HSE06 (relaxed in HSE06) gives interstitial oxygen in amorphous indium gallium zinc oxide (In:Ga:Zn = 1:4:1) (site with a peroxide configuration at q = 0, one O bonded to two In (2.19, 2.19 Å), the other to Ga (1.87 Å) and In (2.27 Å), E_F at the CBM, referenced to ½O2) (remark: a learned potential made the glass; not checked against measurements, and a related check on crystals missed; one site in one model) a defect formation energy, q = 0 of 0.42 eV.
RPBE//rev-vdW-DF2 predicts that CHCHCH adsorbed on Mo(110) (remark: the same calculation in rev-vdW-DF2 missed its lab check) has an E_f (vs. CH4(g), H2(g)) of 2.88 eV.
r²SCAN+rVV10//rev-vdW-DF2 gives adsorbed CCHCHCCCHO on Rh(211) (remark: the same calculation in rev-vdW-DF2 missed its lab check; the slab's lower magnetic state isn't used) a formation energy E_f with respect to gaseous CH4, H2O and H2 of 6.69 eV.
r2SCAN meta-GGA gives hydrogen interstitial close to the amorphous HfO2/amorphous InGa3Zn2O8 interface (4.9 Å inside a-InGa3Zn2O8 from interface 1, coordinated by 1 O (q = +1) or by 1 Ga and 1 Zn (q = -1), E_F = E_V of a-InGa3Zn2O8, H2 molecule reference) (remark: one site in one model; its depth differs with its charge; not checked against measurements) a formation energy (q = +1) of -2.56 eV.
HISS gives the H2O/2OH defect from one additional water molecule in reduced-density a-InGaZnO4 (5.24 g/cm³) (at a site beside a void where it rests at charge 0 as two hydroxyls, with O bonded to In at 2.06 Å, In at 2.09 Å, and O bonded to Zn at 2.02 Å, In at 2.33 Å, In at 2.38 Å, Fermi level at the conduction band minimum, against water vapour) (remark: a learned potential made the glass; not checked against measurements, and a related check on crystals missed; without dispersion; one site in one model) a defect formation energy, q = 0 of -0.86 eV.
HISS predicts that a-Al2O3/a-InGaZnO4 interface with a nearby oxygen vacancy (z = 2.5 Å into a-InGaZnO4 (z = 0 at interface 2), bonding neighbors: 1 Ga, 2 In, 1 Zn, E_F = 0 at the a-InGaZnO4 VBM, O2 molecules as chemical potential reference) (remark: one site in one model; not converged with the cell's size; not checked against measurements) has a formation energy (q = 0) of 3.65 eV.
DD-PBE0 gives an interstitial O2 molecule in 1:1:2 amorphous In-Ga-Zn oxide (ratio In:Ga:Zn) (at a site beside a void where it rests at charge 0 as a triplet O2 molecule, with O bonded to no metal, and O bonded to Zn at 2.36 Å, Zn at 2.44 Å, Fermi level at the conduction band minimum, against O2 gas) (remark: a learned potential made the glass; not checked against measurements, and a related check on crystals missed; without dispersion; one site in one model) a defect formation energy, q = 0 of 1.79 eV, a defect formation energy, q = -1 of 0.71 eV and a defect formation energy, q = -2 of -0.46 eV.
RPBE//rev-vdW-DF2 predicts that SiH3SiH2SiH2 adsorbed on Ni/Si-terminated NiSi(010) (axes b < a < c) (remark: the same calculation in rev-vdW-DF2 missed its lab check) has an E_f (vs. SiH4(g), H2(g)) of -0.41 eV.
RPBE//rev-vdW-DF2 predicts that Ti(CH3C(CH2)CH3)CpCl2 adsorbed on Al-terminated γ-TiAl(110) (remark: the same calculation in rev-vdW-DF2 missed its lab check) has a formation energy relative to Ti(s), CH4(g), HCl(g) and H2(g) of 7.31 eV.
RPBE//rev-vdW-DF2 gives SiClI2 on Si-terminated tetragonal WSi2(112) (remark: the same calculation in rev-vdW-DF2 missed its lab check) an energy of formation from HCl(g), SiH4(g), HI(g) and H2(g) of -2.47 eV.
r²SCAN+rVV10//rev-vdW-DF2 predicts that MoHCp2 adsorbed on Mo/Si-terminated tetragonal MoSi2(110) (remark: the same calculation in rev-vdW-DF2 missed its lab check) has a formation energy relative to Mo(s), CH4(g) and H2(g) of 10.92 eV.
HSE06 hybrid DFT predicts that H_i defect in amorphous In-Ga oxide, cation ratio In:Ga = 2:1 (mean over 4 sites with 1 In around the site, Fermi level at the conduction band minimum, against ½H2) (remark: a learned potential made the glass; not checked against measurements) has a DFE in charge state -1 (hydride only in charge state -1) of 1.29 eV.